First-principles data

## RhAsSe3 (C2/m)
DFT (PBE) results
DOS within ~0.4 eV of EF: 0.170 states/eV per atom

## PtMo3Te5Se3 (Pm, #6)
rVV10 results
DOS within ~0.4 eV of EF: 0.340 states/eV per atom

## W6RhPt (P4/mmm), Ga substituting for Pt, 1 in 4
DFT (PBEsol) results
DOS within ~0.4 eV of EF: 0.777 states/eV per atom

## Mn2HgSn (Pmmm, #47), Zn atom occupying a Sn lattice site (Zn_Sn), 1 of 8 replaced
DFT-LDA results
DOS within ~0.4 eV of EF: 0.749 states/eV per atom
cell spin magnetic moment: 0.000 μB
maximum site-projected spin moment: 3.534 μB

## Pb3C2Ge (P3m1, #156), neutral Ge vacancy (V_Ge), 24 atoms per supercell
revPBE+D3(BJ) results
DOS within ~0.4 eV of EF: 0.225 states/eV per atom

## CoSn2 (I4/mcm, #140), neutral Co vacancy (V_Co), 24 atoms per supercell
DFT (PBEsol) results
DOS within ~0.4 eV of EF: 0.560 states/eV per atom
spin polarisation in the vicinity of the Fermi level: -1.65 %
cell spin magnetic moment: 0.553 μB
maximum site-projected spin moment: 0.142 μB

## ordered NbAs0.25P0.75 (C2, #5), Hf atom occupying a Nb lattice site (Hf_Nb) (site 2 of 3), with 25% hafnium
DFT (PBEsol) results
DOS within ~0.4 eV of EF: 0.452 states/eV per atom

## Ge3C (P3m1), neutral Ge interstitial, 32-atom cell
GFN1-xTB (tight binding) results
DOS within ~0.4 eV of EF: 0.169 states/eV per atom